Computed values

Within ωB97M-V/SMD//B3LYP-D4, the aqueous cleavage of the Si-O bond of Si(CH3)(OH)2-OSiH3 (a cluster model of a low-k organosilicate) by HF with H3O⁺ (3 further explicit waters, etchant at 1 mol/L, its parts already together, associative path) (remark: this method missed its lab check) is found to have a ΔG(separated reactants → reactant complex) at 25 °C of 26.6 kJ/mol, a Gibbs free energy of the first transition state (Si-F bond formation and 3 H transfers) relative to the separated reactants at 25 °C of 62.9 kJ/mol, a G$_{rel}$ of the 1st intermediate (adduct, T = 25 °C, referenced to separated reactants) of 21.7 kJ/mol, a G$_{rel}$ of the 2nd TS (H transfer, 25 °C, reference: reactants at infinite separation) of 49.2 kJ/mol, a G(INT2, adduct) − G(separated reactants) at 25 °C of 45.9 kJ/mol and a Gibbs free energy change from the separated reactants to the product complex at 25 °C of 5.7 kJ/mol. Within HSE06, an O vacancy near the interface of HfO2/SiO2 on Si(110) (0.9 Å into the amorphous HfO2 from interface 2, the first interface of SiO2 with HfO2, at a site bonded to 3 Hf) (remark: one site in one model; a metastable level; this method missed its lab check) is found to have a thermodynamic charge-state transition energy (+1/0) from the top of the silicon valence band of 0.66 eV, a distance of the (+1/0) trap level below E$_C$ of Si of 0.46 eV, a +1/0 trap level above the valence band edge of amorphous SiO$_2$ of 4.38 eV, a conduction band minimum of amorphous SiO$_2$ minus the (+1/0) charge transition level of 3.09 eV, a +1/0 trap level above the valence band edge of amorphous HfO$_2$ of 3.49 eV and a conduction band minimum of amorphous HfO$_2$ minus the (+1/0) charge transition level of 2.06 eV. Within HSE06, Te on O's site in monoclinic ZrO2 (space group P21/c) (on the O site with 3 Zr neighbours at a mean 2.09 Å, net spin 1 μB at charge +1 and 0 μB at charge 0) (remark: it has rearranged away from the named sites; one charge is never the lowest (negative U); the host also self-traps holes; such values missed their lab check) is found to have a full width at half maximum of the emission band at 0 K for hole capture at charge 0 of 0.45 eV. bond scission in TiBr$_4$* yielding TiBr$_3$* + Br* on TiSi$_2$(111) (Strukturbericht C54, Si-terminated, 8.8 preadsorbed Si* per nm²) (surface cell area 1.36 nm²) was studied in RPBE//rev-vdW-DF2, where its energy of the activated complex relative to the reactant in the gas phase equals 0.83 eV and its change in apparent activation energy relative to the clean surface, both measured from the gas phase equals 0.15 eV.